DFT results

1. low-density a-InGaZnO4 (5.24 g/cm³) with interstitial H, charge -1, with H bonded to In at 1.79 Å, and 2.79 Å from the nearest O: DFT-r2SCAN (remark: a learned potential made the glass; this method's wavenumbers just missed their lab check) frequency of the highest harmonic H mode 1505 1/cm, H Bader charge -0.42 e